First-principles data

A surface Zr atom (bonded to 6 O, and to N of the adsorbate; 0.8 Å below the adsorbate-free surface's top heavy atom; one of 2 alike) beside intact adsorbed Zr(NEtMe)4 on pristine monoclinic ZrO2(-111) (coverage 0.75 per nm²) was studied in PBEsol ΔSCF on r²SCAN+rVV10 geometries (remark: its lab check passed, but had no case like this; less sure for a transition metal in a compound), where its ΔEB(Zr 3d5/2) relative to the substrate line equals -0.30 eV. Within r²SCAN ΔSCF on r²SCAN+rVV10 geometries, a Zr atom (in C7H12NOZr; bonded to O, N and 5 C, and to 3 O of the surface) of the adsorbed product of the step O-Zr(C5H5)(NMe2)2* + H2O → O-Zr(C5H5)(NMe2)(OH)* + HNMe2 (earlier: ZrCp(NMe2)3 binds at O-H and loses NMe2 as HNMe2) on hydroxylated hexagonal La2O3(0001) with a surface OH concentration of 10.0 × 10¹⁴ cm⁻² (coverage 0.83 per nm²) (remark: not checked against measurements; one of several forms of this termination; the surface is metastable, as it has a lower form; the product may have lower forms; a little less sure, as it converged slowly; less sure for a transition metal in a compound) is found to have a Zr 3d5/2 core-level shift (CLS) vs. gas-phase CpZr(NMe2)3 Zr bonded to 3 N and 5 C of -0.76 eV and a final-state (screening) part of the Zr 3d5/2 shift (relative to Zr bonded to 3 N and 5 C in gaseous ZrCp(NMe2)3) of -0.65 eV. A Zr atom (in C4H14N2OZr; bonded to O and 2 N, and to 3 O of the surface) of the adsorbed product of the step O-Zr(NMe2)3* + H2O → O-Zr(NMe2)2(OH)* + HNMe2 (earlier: Zr(NMe2)4 binds at O-H and loses NMe2 as HNMe2) on am-Ta2O5 with a surface OH concentration of 4.7 per nm² (coverage 0.79 per nm²) was studied in HSE06 ΔSCF on r²SCAN+rVV10 geometries (remark: not checked against measurements; one small patch, and a learned potential made the glass; the surface is metastable, as it has a lower form; one NMe2 had taken a further hydrogen beforehand, which the equation doesn't show; the product may have lower forms; less sure for a transition metal in a compound), where its Zr 3d5/2 CLS relative to Zr bonded to 4 N in gaseous TDMAZ equals 1.31 eV.